Formula  Space group  Method  Remark  Result
CoSnWO6  P-1  r²SCAN+U+rVV10  -  cell volume per atom 11.3 Å3/atom
(211) Zn11P6S2 surface  I-43m  r²SCAN+rVV10  perhaps lowered by a distortion  specific surface energy 0.89 J/m^2
Cs3NiCl5  I4/mcm  r²SCAN+U+rVV10  -  formation energy -1.82 eV/atom
Cu2Ga3  P4/mmm  r2SCAN  -  ρ 7.75 g cm⁻³; E_coh per atom 3.30 eV/atom; DOS(EF) 0.278 per eV per atom
Mn4Si3  P2/m  r2SCAN  -  cell volume per atom 12.4 Å3/atom
double perovskite Ca2FeOsO6  -  r²SCAN+U  -  bulk modulus 180 GPa
Gd2SnO4  P2_1/m  r²SCAN+rVV10  -  formation energy -3.07 eV/atom
SrZnS2  Pnma  r2SCAN  -  shear modulus μ 32 GPa; E 81 GPa